DFT results

Compound & Symmetry & Method & Calculated bandgap [eV] \\
\hline
K$_{3}$SrCe$_{2}$S$_{6}$ & No. 12 & HSE06 & 0.33 \\
KNaNp2Br8 & P-1 & HSE06 & 3.19 \\
Rb$_{2}$SiF$_{6}$ (rubidium hexafluorosilicate) & No. 186 & r2SCAN & 8.31 \\
Li$_{2}$AgPtF$_{8}$ & No. 65 & HSE06 & 2.85 \\
RbTlPb$_{2}$F$_{6}$ & No. 38 & r2SCAN & 3.53 \\
SrTiF$_{6}$ (strontium hexafluorotitanate) & No. 166 & HSE06 & 6.58 \\
BiNaFr2I6 & Fm-3m & HSE06 & 3.00 \\
Na$_{3}$Pa$_{3}$UN$_{8}$ & No. 166 & HSE06 & 3.25 \\